Formula & Space group & Method & Result \\
\hline
rhombohedral ZrNb7 & #166 & r²SCAN & unscreened plasma energy of free electrons 7.03 eV; least unscreened plasma energy over polarisations 6.96 eV; lowest plasmon 10.40 eV; plasmonic quality −ε1/ε2 at 633 nm 0.29; sunlight absorbed by an opaque piece 30 %; daylight through a 10 nm film 26 % \\
Sm-type Ho & - & r²SCAN & states at the Fermi level 0.73 per eV per atom \\